At the DFT-r2SCAN level, Ac2ZrP2N6 (space group R-3m) shows a principal component of the electric field gradient at the actinium site of 33.2 ×10²¹ V/m², a (V_xx − V_yy)/V_zz at the Ac site of 0.00, a principal component of the electric field gradient at the zirconium site of 0.177 ×10²¹ V/m², a (V_xx − V_yy)/V_zz at the Zr site of 0.00, a magnitude of e²qQ/h at the Zr site of 0.754 MHz and a highest pure quadrupole resonance frequency of zirconium of 0.226 MHz.
According to DFT-r2SCAN, Ca4PtN (space group C2/c) has a principal component of the electric field gradient at the nitrogen site of -0.76 ×10²¹ V/m², a (V_xx − V_yy)/V_zz at the N site of 0.50, a magnitude of e²qQ/h at the N site of 0.377 MHz and a highest pure quadrupole resonance frequency of nitrogen of 0.330 MHz.